First-principles data

According to optB86b-vdW, Hf2MoIn (space group P4/mmm, no. 123) (remark: without LO-TO splitting) has a highest phonon wavenumber at q = 0 (without LO–TO splitting) of 193 cm^-1.
According to DFT-LDA, VCo3Se4 (space group P-43m, no. 215) (remark: without LO-TO splitting) has a highest phonon wavenumber at q = 0 (without LO–TO splitting) of 367 cm^-1.
According to r2SCAN meta-GGA, HfSn3O8 (space group P-4m2) (-1.5% uniaxial strain along [001], other dimensions held) (remark: without LO-TO splitting) has a highest phonon wavenumber at q = 0 (without LO–TO splitting) of 769 cm^-1.
At the r2SCAN meta-GGA level, CdHg2Zn3Se6 (space group Pmm2, no. 25) (remark: without LO-TO splitting) shows a highest phonon wavenumber at q = 0 (without LO–TO splitting) of 223 cm^-1.
According to DFT (PBEsol), CrCu8 (space group I4/mmm, no. 139) (remark: without LO-TO splitting) has a highest phonon wavenumber at q = 0 (without LO–TO splitting) of 257 cm^-1.
According to PET-MAD-S 1.6 (machine-learned potential), BaPbF6 (space group R-3) (remark: without LO-TO splitting) has a highest phonon wavenumber at q = 0 (without LO–TO splitting) of 515 cm^-1.
According to DFT (PBEsol), Ag2AsS3 (space group Imm2, no. 44) (remark: without LO-TO splitting) has a highest phonon wavenumber at q = 0 (without LO–TO splitting) of 356 cm^-1.
At the r2SCAN meta-GGA level, Cd5HgZn2Te8 (space group P3m1, no. 156) (remark: without LO-TO splitting) shows a highest phonon wavenumber at q = 0 (without LO–TO splitting) of 185 cm^-1.
At the DFT (PBEsol) level, Co8N (space group Fm-3m, no. 225) (remark: without LO-TO splitting) shows a highest phonon wavenumber at q = 0 (without LO–TO splitting) of 608 cm^-1.
According to r2SCAN meta-GGA, AuIn3As2Te2 (space group P-4m2, no. 115) (+4.5% [110]/[001] shear strain) (remark: without LO-TO splitting) has a highest phonon wavenumber at q = 0 (without LO–TO splitting) of 209 cm^-1.
At the rVV10 level, HRhSe2 (space group Pmn21) (on the lattice of HRhS2) (remark: without LO-TO splitting) shows a highest phonon wavenumber at q = 0 (without LO–TO splitting) of 2150 cm^-1.
At the r2SCAN meta-GGA level, ScNiAs (space group F-43m, no. 216) (at the lattice parameters of ScPdAs) (remark: without LO-TO splitting) shows a highest phonon wavenumber at q = 0 (without LO–TO splitting) of 199 cm^-1.